First-principles data

crystal & symmetry & theory & real part of the relative permittivity at 633 nm & imaginary part of the dielectric function at 633 nm \\
\hline
Hf2CoIr & Fm-3m & DFT (r2SCAN) & 9.5 & 27 \\